{"compound": "In3Al3P5As", "space_group": "P1, no. 1", "system": "neutral P vacancy (VP) (site 2 of 5), 24-atom cell, from the pure elements", "method": "AM05", "remark": "doubtful: it includes the strain energy of another functional's geometry", "E_f [eV]": 2.93}
{"compound": "In3Al4AsSb6", "space_group": "R3m, no. 160", "system": "neutral In vacancy (VIn) (next to 1 As and 3 Sb), 42-atom cell, from the pure elements", "method": "SevenNet-l3i5+D3(BJ) (machine-learned potential)", "E_f [eV]": 0.74}
{"compound": "MgY4Te5", "space_group": "I4/m", "system": "neutral Y vacancy, 30-atom cell, from the pure elements", "method": "hybrid DFT (HSE06)", "remark": "doubtful: it includes the strain energy of another functional's geometry", "E_f [eV]": 0.26}
{"compound": "YScInN3", "space_group": "C2, no. 5", "system": "neutral antisite Sc on the Y sublattice (ScY) (site 2 of 2), 48-atom cell, from the pure elements", "method": "hybrid DFT (HSE06)", "remark": "doubtful: it includes the strain energy of another functional's geometry", "E_f [eV]": -0.35}
{"compound": "Zn6S4SeTe", "space_group": "Cm, no. 8", "system": "neutral antisite Te on the Zn sublattice (TeZn) (site 4 of 6), 36-atom cell, from the pure elements", "method": "hybrid DFT (HSE06)", "E_f [eV]": 4.32}
{"compound": "Ba2ZnS3", "space_group": "Pnma, no. 62", "system": "neutral Zn vacancy (VZn), 48-atom cell, from the pure elements", "method": "DFT-PBEsol", "E_f [eV]": 3.89}
{"compound": "Sc7NiBr12", "space_group": "R-3", "system": "neutral Sc vacancy (next to 6 Br), 40-atom cell, from the pure elements", "method": "DFT (r2SCAN)", "E_f [eV]": 1.21}
{"compound": "ScCo4Au", "space_group": "F-43m, no. 216", "system": "neutral antisite Au on the Co sublattice (AuCo), 24-atom cell, from the pure elements", "method": "DFT-PBEsol", "E_f [eV]": 0.30}
{"compound": "Hf3Rh4In", "space_group": "R-3m, no. 166", "system": "neutral Rh vacancy (VRh) (8-fold site), 32-atom cell, from the pure elements", "method": "DFT (r2SCAN)", "E_f [eV]": 1.51}
{"compound": "Ga3AlP3Sb", "space_group": "R3m", "system": "neutral Sb vacancy, 32-atom cell, from the pure elements", "method": "vdW-DF2", "remark": "doubtful: it includes the strain energy of another functional's geometry", "E_f [eV]": -0.07}
{"compound": "TlCdSbBr6", "space_group": "P312, no. 149", "system": "neutral Br vacancy (VBr), 27-atom cell, from the pure elements", "method": "DFT-PBEsol", "E_f [eV]": 2.38}
{"compound": "Mg2Si", "space_group": "P4/nmm, no. 129", "system": "neutral Si vacancy (VSi), 24-atom cell, Mg-rich", "method": "mBEEF", "remark": "doubtful: it includes the strain energy of another functional's geometry", "E_f [eV]": 0.88}